| Crystal | Symmetry | Case | experimental value | Functional | Result |
|---|---|---|---|---|---|
| cubic MnCo | Pm-3m, No. 221 | - | - | r2SCAN | length of lattice vector a 2.841 angstrom; density ρ 8.245 g/cm3; ⟨dNN⟩ 2.460 angstrom; shortest Co nearest-neighbour distance 2.460 angstrom; d_max from Co to its first coordination shell 2.460 angstrom |
| ZnAl2O4 spinel | - | -2.25% axial strain in the [111] direction | unstrained ZnAl2O4 (gahnite, spinel, Fd-3m): a = 8.12 Å; unstrained ZnAl2O4 (spinel, Fd-3m): density 4.615 g/cm³ (X-ray density) | r2SCAN | length of lattice vector a 8.047 angstrom; density ρ 4.677 g/cm3; ⟨dNN⟩ 1.906 angstrom; shortest Zn nearest-neighbour distance 1.925 angstrom; d_max from Zn to its first coordination shell 1.942 angstrom; mean strain normal to the load axis 0.510 % |
| tetragonal ScGeTe | P4/nmm, No. 129 | - | - | PBEsol | length of lattice vector a 3.834 angstrom; unit-cell parameter c 8.682 angstrom; density ρ 6.381 g/cm3; ⟨dNN⟩ 2.830 angstrom |
| chalcopyrite CdGeAs2 | I-42d, No. 122 | +3% axial strain in the [110] direction | unstrained CdGeAs2 (chalcopyrite, I-42d): a = 5.94 Å, density 5.6 g/cm³ (pycnometric) | r2SCAN | length of lattice vector a 6.071 angstrom; unit-cell parameter c 11.09 angstrom; density ρ 5.443 g/cm3; ⟨dNN⟩ 2.496 angstrom; shortest As nearest-neighbour distance 2.445 angstrom; d_max from As to its first coordination shell 2.682 angstrom |
| tetragonal TaPd2Al | P4/mmm, No. 123 | - | - | r2SCAN | length of lattice vector a 2.887 angstrom; unit-cell parameter c 7.229 angstrom; density ρ 11.60 g/cm3; ⟨dNN⟩ 2.663 angstrom; shortest Al nearest-neighbour distance 2.596 angstrom; d_max from Al to its first coordination shell 2.887 angstrom |
| tetragonal gamma-LiAlO2 | - | - | a = 5.169, c = 6.268 Å (γ, tetragonal), density 2.55 g/cm³ (γ) | r2SCAN | length of lattice vector a 5.160 angstrom; unit-cell parameter c 6.243 angstrom; density ρ 2.634 g/cm3; ⟨dNN⟩ 1.801 angstrom |
| AgAlO2 | P63/mmc | +2% uniaxial strain along [0001] | unstrained AgAlO2 (2H, P63/mmc): a = 2.896, c = 12.219 Å (single crystal, X-ray diffraction) | r2SCAN | length of lattice vector a 2.872 angstrom; unit-cell parameter c 12.51 angstrom; density ρ 6.205 g/cm3; ⟨dNN⟩ 1.980 angstrom; shortest Al nearest-neighbour distance 1.922 angstrom; d_max from Al to its first coordination shell 1.922 angstrom |
| tetragonal Ca4AuCu | I422, No. 97 | (001) in-plane biaxial strain of -2% | - | r2SCAN | length of lattice vector a 7.086 angstrom; unit-cell parameter c 6.755 angstrom; density ρ 4.120 g/cm3; ⟨dNN⟩ 3.095 angstrom; shortest Cu nearest-neighbour distance 3.095 angstrom; d_max from Cu to its first coordination shell 3.378 angstrom |